Simulation summary

- non-crystalline InGaZnO₄, Zn atom (bonded to 4 O; 2.99 Å from the defect) at an O vacancy (charge +2; the missing O was bonded to 1 In and 2 Ga; nearest metals In at 2.1 Å, Ga at 2.6 Å, Ga at 2.7 Å, Ga at 2.8 Å and Zn at 3.0 Å): r²SCAN (remark: not checked against measurements; a learned potential made the glass; includes a lasting rearrangement of the glass; without the cell's charged background, about 0.2 eV higher per unit of positive charge; with the core hole its sign may differ) initial-state Zn 1s binding-energy shift (relative to its element's mean in the defect-free film) 0.29 eV, initial-state Zn 1s binding-energy shift (relative to the same atom without the defect) 0.41 eV